formula; case; functional; remark; result
Al(CH3)2Cl* → Al(CH3)Cl* + CH3* on Rh(111); -; rev-vdW-DF2; this method puts whole depositions too far uphill; reaction energy at infinite separation of the adsorbed species -0.32 eV
*COH → *CO + *H on the Ni/Si-terminated NiSi(111) facet; -; r2SCAN+rVV10//rev-vdW-DF2; not checked against measurements; reaction energy at infinite separation of the adsorbed species -0.91 eV
decomposition of adsorbed CCCC to adsorbed CCC and adsorbed atomic carbon on the Mo(110) surface; -; optB88-vdW//rev-vdW-DF2; not checked against measurements; reaction energy at infinite separation of the adsorbed species -0.02 eV
reaction cyclo[CH(SiH2)CHCHCHCH]* → cyclo[CH(SiH)CHCHCHCH]* + H* on Si-terminated ZrSi2(021) (axes c < a < b); -; rev-vdW-DF2; not checked against measurements; reaction energy at infinite separation of the adsorbed species -0.28 eV
(CH3)3CNH ligand loss from Ta((CH3)3CNH)(NH3)* to give Ta(NH3)* and (CH3)3CNH* on the N-terminated ε-TaN(10-11) surface; -; RPBE//rev-vdW-DF2; this method puts whole depositions too far uphill; reaction energy at infinite separation of the adsorbed species -0.05 eV
Si(100)-(2×1) slab fully F-capped at the dimers, one F per dimer atom; etch step (*Si)2(*SiF)Si• + ClF3(g) → (*Si)2(*SiF)SiF + ClF2(g) (the dangling bond taking F from ClF3), 1.18 nm² surface cell; RPBE//r2SCAN+rVV10; "not checked against measurements; a structure isn't fully relaxed; other bonds change too"; "energy change of reaction, separated reactants to products after desorption -3.48 eV; ΔE_des of the gaseous product 1.48 eV"
IrCl3(a) + AlH2(a) → AlH2Cl(a) + IrCl2(a) on an Ir(111) surface; -; RPBE//rev-vdW-DF2; "this method puts whole depositions too far uphill; a bond is so stretched that an adsorbate may be little more than its pieces"; reaction energy at infinite separation of the adsorbed species -1.64 eV
bare NiAl(110); reaction MoO2Cl2 → MoOCl2* + O*, 0.92 nm² cell; optB88-vdW//r2SCAN+rVV10; "not checked against measurements; other bonds change too"; reaction energy before product desorption, relative to the separated reactants -1.92 eV
clean TiN(100) surface; "reaction ZnEt2 → C4H9Zn* + H* (by C-H scission, with the H going to the surface's N; ZnEt2 = diethylzinc), 1.16 nm² supercell"; r2SCAN+rVV10; "not checked against measurements; the product is barely a minimum"; reaction energy before product desorption, relative to the separated reactants 0.14 eV
cyclo[C(CH2CH3)(SiCl2)CHCHCHCH]* → EtCp* + SiCl2* on Si-terminated CoSi2(111); -; RPBE//rev-vdW-DF2; not checked against measurements; reaction energy at infinite separation of the adsorbed species -0.61 eV
the reaction W(C2H5)F3* → W(C2H5)F2* + F* on W(110); -; optB88-vdW//rev-vdW-DF2; this method puts whole depositions too far uphill; reaction energy at infinite separation of the adsorbed species -0.15 eV
CH3C(CH)C(CH2)CH3 + O → CH3C(CH)C(CH)CH3 + OH reaction with all species adsorbed on Ru(10-11); -; RPBE//rev-vdW-DF2; not checked against measurements; reaction energy at infinite separation of the adsorbed species 0.08 eV
clean Si(001)-(2×1) apart from the reaction site; reaction H* + H* → H2(g) (recombinative desorption) at facing atoms of two dimer rows (Ge-H and Ge-H), 2.36 nm² surface cell; r2SCAN+rVV10; "not checked against measurements; a bare dimer is flat rather than buckled in some state; a state with two lone dangling bonds may have a lower, spin-polarized form"; "ΔE_rxn (separated products) 1.16 eV; ΔE(ads. products), pre-desorption reaction energy 1.61 eV"
(110) ZnF2; ligand transfer F* + Hhfac → hfac* + HF, which hands hfac to a top Zn atom (originally bonded to 5 F), 1.65 nm² surface cell; RPBE//r2SCAN+rVV10; "not checked against measurements; the product has a lower form"; energy change of reaction, separated reactants to products after desorption 1.02 eV
loss of Cl from Al(CH3CH(CH2)CH3)2Cl* to form Al(CH3CH(CH2)CH3)2* + Cl* on the Al3Sc(111) facet with a mixed aluminum–scandium top layer; -; r2SCAN+rVV10//rev-vdW-DF2; this method puts whole depositions too far uphill; reaction energy at infinite separation of the adsorbed species -0.09 eV
amorphous SiOₓ with x = 1.5 (modelled as Si44O66); reaction Si-Si + H2O → Si-OH + H-Si of one molecule with one Si-Si bond, at one 2.33 Å bond picked as typical, with the attacked Si bonded to 3 O and 1 Si, and the leaving Si to 1 O and 3 Si at angles of 104°, 108° and 114° to the bond; r2SCAN on r2SCAN+rVV10 geometries; "the same calculation in r2SCAN+rVV10 missed its lab check on reaction energies; the glass is a bond-switching model"; reaction energy relative to the gas-phase molecule and the pristine glass (negative = exothermic) -0.42 eV
(110) surface of niobium carrying 0.8 Br per nm² on the terrace; etch step *NbBr3 + *Br → NbBr4(g) (the Nb is an adatom, and takes Br from the terrace), 1.23 nm² surface cell; rev-vdW-DF2//r2SCAN+rVV10; "not checked against measurements; the open-shell product is less sure"; "reaction energy including product desorption 6.28 eV; ΔE_des of the gaseous product 6.00 eV; desorption energy of the gaseous product from its lowest adsorbed form found 6.07 eV"
clean Co(0001); etch step XeF2(g) → F (on 3 Co) + XeF (on 2 Co) (XeF2 breaking its Xe-F bond), 0.84 nm² surface cell; rev-vdW-DF2//r2SCAN+rVV10; not checked against measurements; reaction energy from the separated reactants to the product -2.31 eV
reaction Rh(Me-amd)(CO)2* → Rh(CH3NC(CH3)NCH2)(CO)2* + H* on Al/Rh-terminated RhAl(110); Me-amd: N,N'-dimethylacetamidinate; RPBE//rev-vdW-DF2; this method puts whole depositions too far uphill; reaction energy at infinite separation of the adsorbed species 0.00 eV
a-Al2O3 slab with 7.2 surface OH per nm²; "reaction C4H7O2* + H* → C3H8 + CO2* at a full inhibitor layer of butanoic acid (bound by nPrCOOH + OH* → C4H7O2* + H2O; 4.5 per nm²), 1.11 nm² supercell"; HSE06-D3(BJ)//r2SCAN+rVV10; "r2SCAN+rVV10 missed its lab check on layers' densities and losses; a product that is written as adsorbed lies loose; one patch of a glass that a learned potential made; other bonds change too; the slab has a lower form"; "reaction energy ΔE, products in the adsorbed state 0.74 eV; ΔE_rxn to the separated products 0.92 eV; energy required to desorb the gaseous product 0.18 eV"
*Hf(NH)I2 → *HfNI2 + *H on the Hf/N-terminated HfN(100) facet; -; RPBE//rev-vdW-DF2; "this method puts whole depositions too far uphill; the program warned about an electronic state"; reaction energy at infinite separation of the adsorbed species -0.07 eV
Cu2O(100) surface bearing 5.6 bridging OH groups per nm², representing the native oxide of copper; "reaction C5H7O2* + H* → Hacac at a full inhibitor layer of acetylacetone (enol) (bound by Hacac + OH* → C5H7O2* + H2O; 2.8 per nm²), 1.43 nm² supercell"; optB88-vdW//r2SCAN+rVV10; r2SCAN+rVV10 missed its lab check on layers' densities and losses; "reaction energy ΔE, products in the adsorbed state 1.74 eV; ΔE_rxn to the separated products 3.06 eV; energy required to desorb the gaseous product 1.33 eV"
β-Si3N4 (0001) surface with NH2 and NH densities of 6.0 and 6.0 nm⁻², respectively; "reaction N-H* + N-SiH(NMe2)2* → (N)2SiH(NMe2)* + HNMe2 (later ligand exchange; following N-H* + SiH(NMe2)3 → N-SiH(NMe2)2* + HNMe2; the grafted Si is bonded to one NH of the surface), 1.50 nm² surface cell"; HSE06-D3(BJ)//r2SCAN+rVV10; not checked against measurements; reaction energy to the separated products at the best site found 0.86 eV
*SiH2N(CH3)2 → *SiHN(CH3)2 + *H on the Co/Si-terminated CoSi(100) facet; -; optB88-vdW//rev-vdW-DF2; not checked against measurements; reaction energy at infinite separation of the adsorbed species 0.31 eV
dissociation step MoN(CO)3(ad) → MoN(CO)2(ad) + CO(ad) on β-Mo2N(001) with mixed Mo/N termination; -; r2SCAN+rVV10//rev-vdW-DF2; this method puts whole depositions too far uphill; reaction energy at infinite separation of the adsorbed species -0.51 eV
a-HfO2 slab with 6.7 surface OH per nm²; "reaction O-H* + Ru(EtCp)2 → O-Ru(EtCp)* + EtCpH (Ru(EtCp)2 = bis(ethylcyclopentadienyl)ruthenium) at a full inhibitor layer of acetylacetone (enol) (bound by Hacac + OH* → C5H7O2* + H2O; 3.3 per nm²), less one molecule per cell,, 1.19 nm² supercell"; HSE06-D3(BJ)//r2SCAN+rVV10; "not checked against measurements; one patch of a glass that a learned potential made"; reaction energy before product desorption, relative to the separated reactants 1.91 eV
dissociation of adsorbed SiHBr3 into SiHBr2* and Br* on Si-terminated C54 TiSi2(111); -; rev-vdW-DF2; not checked against measurements; reaction energy at infinite separation of the adsorbed species -0.84 eV
CH3NH* → CH3N* + H* on the Si-terminated NiSi2(111) surface; -; rev-vdW-DF2; not checked against measurements; reaction energy at infinite separation of the adsorbed species 0.95 eV
low-cristobalite SiO2(101) with 4.9 F per nm²; "etch step (*O)SiF3 + *Si-F → *O-*Si + SiF4(g) (SiF4 leaving, with a neighbour's F; once the site has reacted with 2 HF), 1.63 nm² surface cell"; ωB97M-V//r2SCAN+rVV10; r2SCAN+rVV10 missed its lab check on desorption; "reaction energy including product desorption 2.94 eV; ΔE_des of the gaseous product 0.32 eV"
reaction Ti(C6H6)2* → Ti(cyclo[CCHCHCHCHCH])(C6H6)* + H* on Al-terminated Al3Ti(110); -; r2SCAN+rVV10//rev-vdW-DF2; this method puts whole depositions too far uphill; reaction energy at infinite separation of the adsorbed species -0.46 eV
splitting of adsorbed CO2 into adsorbed CO and one O adatom on the Si-terminated (112) face of tetragonal MoSi2 precovered with oxygen at an areal density of 12.1 atoms/nm²; surface cell area 1.24 nm²; r2SCAN+rVV10//rev-vdW-DF2; "not checked against measurements; the surface itself rearranges; the layer rearranges into a higher form than its reference, and a lower one may exist; the layer has a lower arrangement that the search missed; may include a further rebuilding of the surface"; reaction energy at infinite separation of the adsorbed species -0.99 eV
reaction Ni(CH2CHCH2)* + H* → Ni* + CH3CHCH2* on Ni-terminated δ-Ni2Si(100) (axes b < a < c); -; r2SCAN+rVV10//rev-vdW-DF2; this method puts whole depositions too far uphill; reaction energy at infinite separation of the adsorbed species 0.00 eV